Calculated properties

r2SCAN + Landauer transport gives the Σ13 (431)[-111] symmetric tilt grain boundary in fluorite NiSi2 (remark: this method missed its lab check on pure metals' clean boundaries) a resistance-area product of 3.80 fΩ m², an average electron reflection coefficient of 67.6 % and a Landauer conductance per unit area of 0.1780 ×10¹⁵ S/m².

LAK + Landauer transport gives the Σ3 (110) twist grain boundary in fcc Al (remark: the same calculation in r2SCAN missed its lab check) a resistance-area product of 0.419 fΩ m², an average electron reflection coefficient of 35.9 % and a Landauer conductance per unit area of 0.8569 ×10¹⁵ S/m².

LAK + Landauer transport gives the Σ51 (117)[1-10] symmetric tilt grain boundary in fcc Ag (remark: the same calculation in r2SCAN missed its lab check) a resistance-area product of 0.110 fΩ m², an average electron reflection coefficient of 8.69 % and a Landauer conductance per unit area of 0.7894 ×10¹⁵ S/m².

PBEsol + Landauer transport predicts that the Σ53 (950)[001] symmetric tilt grain boundary in fcc Cu (remark: the same calculation in r2SCAN missed its lab check) has a resistance-area product of 0.136 fΩ m², an average electron reflection coefficient of 13.6 % and a Landauer conductance per unit area of 1.003 ×10¹⁵ S/m².

PBEsol + Landauer transport predicts that the (21-33) twin boundary in WC-type WC (remark: the same calculation in r2SCAN missed its lab check on pure metals' clean boundaries) has a resistance-area product of 5.25 fΩ m², an average electron reflection coefficient of 61.3 % and a Landauer conductance per unit area of 0.1168 ×10¹⁵ S/m².

LAK + Landauer transport gives the Σ19 (331)[1-10] symmetric tilt grain boundary in bcc W (remark: the same calculation in r2SCAN missed its lab check) a resistance-area product of 1.80 fΩ m², an average electron reflection coefficient of 56.3 % and a Landauer conductance per unit area of 0.3123 ×10¹⁵ S/m².

LAK + Landauer transport gives the extrinsic stacking fault on (1 1 1) with displacement vector 1/6[1 1 -2] on each of two planes in fcc Ir (remark: the same calculation in r2SCAN missed its lab check) a resistance-area product of 0.111 fΩ m², an average electron reflection coefficient of 17.1 % and a Landauer conductance per unit area of 1.543 ×10¹⁵ S/m².

LAK + Landauer transport predicts that the N-terminated rock-salt TaN(111) / Al-terminated θ-CuAl2(110) junction (listed bottom to top, common cell with 7:3 surface unit cells, peak strain 1.6%, successive crystals' close-packed directions rotated 17°) (remark: the same calculation in r2SCAN missed its lab check on sharp joins of pure metals; an idealized interface; may not be converged) has a resistance-area product of 5.83 fΩ m², a mean electron reflection probability 1 − ⟨T⟩, incident from the bottom TaN lead of 91.0 %, an average reflection probability of electrons arriving from the overlying CuAl2 of 83.0 % and a Landauer conductance per unit area of 0.1493 ×10¹⁵ S/m².

LAK + Landauer transport gives the RuAl (CsCl type) fault set up as an APB on (1 2 1) with shift vector 1/2[1 -1 1] and ending at a shift close to [0.59 -0.59 0.59] (remark: the same calculation in r2SCAN missed its lab check on pure metals' clean boundaries; it slid to another displacement vector as it relaxed) a resistance-area product of 1.27 fΩ m², an average electron reflection coefficient of 63.4 % and a Landauer conductance per unit area of 0.4979 ×10¹⁵ S/m².

r2SCAN + Landauer transport predicts that the fcc Ir(111) / about 10 Å of melt-quenched Ta2N / fcc Ir(111) junction (the lowest in energy of 3 small samples, listed from the bottom up, close-packed rows parallel, the two leads twinned) (remark: this method missed its lab check on sharp joins of pure metals; a learned potential made the glass) has a resistance-area product of 3.51 fΩ m², an average electron reflection coefficient of 87.0 % and a Landauer conductance per unit area of 0.2480 ×10¹⁵ S/m².

r2SCAN + Landauer transport gives the Σ3(552)/(112)[1-10] asymmetric tilt GB in bcc Mo (remark: this method missed its lab check; may not be converged) a resistance-area product of 0.875 fΩ m², a R̄ (incident from (552) grain) of 50.9 %, a R̄ (incident from (112) grain) of 51.4 % and a Landauer conductance per unit area of 0.5843 ×10¹⁵ S/m².

LAK + Landauer transport gives the N-terminated rock-salt TiN(111) / MnP-type NiSi(010) junction (listed bottom to top, common cell with 15:4 surface unit cells, peak strain 3%, successive crystals' close-packed directions rotated 6°) (remark: the same calculation in r2SCAN missed its lab check on sharp joins of pure metals; an idealized interface) a resistance-area product of 2.90 fΩ m², a mean electron reflection probability 1 − ⟨T⟩, incident from the bottom TiN lead of 81.6 %, an average reflection probability of electrons arriving from the overlying NiSi of 57.9 % and a Landauer conductance per unit area of 0.2405 ×10¹⁵ S/m².

r2SCAN + Landauer transport gives the (22-43) twin boundary in WC-type TaN (remark: this method missed its lab check on pure metals' clean boundaries; sensitive to the cell, as the crystal has few channels) a resistance-area product of 231 fΩ m², an average electron reflection coefficient of 87.8 % and a Landauer conductance per unit area of 0.003801 ×10¹⁵ S/m².

r2SCAN + Landauer transport gives the bcc Mo(110) / 7.8 N atoms per nm² / fcc Cu(111) junction (listed from the bottom up, matched at 11:14 surface cells, strained by up to 1.7%, each crystal's close-packed rows turned from the last one's by 4°) (remark: this method missed its lab check on sharp joins of pure metals; an idealized interface) a resistance-area product of 1.07 fΩ m², a 1 − T̄ for electrons incident from the lower Mo (T̄ = mean transmission probability) of 55.6 %, an average electron reflection coefficient, incident from the top Cu of 54.1 % and a Landauer conductance per unit area of 0.5116 ×10¹⁵ S/m².

LAK + Landauer transport predicts that the Σ3(11-1)/(-1-15)[1-10] asymmetric tilt GB in bcc Ta (remark: the same calculation in r2SCAN missed its lab check) has a resistance-area product of 0.502 fΩ m², a R̄ (incident from (11-1) grain) of 44.5 %, a R̄ (incident from (-1-15) grain) of 46.2 % and a Landauer conductance per unit area of 0.9040 ×10¹⁵ S/m².

LAK + Landauer transport gives the Σ53 (6-41)[11-2] symmetric tilt grain boundary in fcc Rh (remark: the same calculation in r2SCAN missed its lab check) a resistance-area product of 0.334 fΩ m², an average electron reflection coefficient of 44.0 % and a Landauer conductance per unit area of 1.317 ×10¹⁵ S/m².